PBE run on LiNbO2 (P3m1) (remark: doubtful: it includes the strain energy of another functional's geometry) finished: ΔE vs. P63/mmc order = 268.5 meV per atom
LDA run on trigonal LiNbS2 (P3m1, no. 156) (remark: doubtful: it includes the strain energy of another functional's geometry) finished: ΔE vs. P63/mmc order = 225.9 meV per atom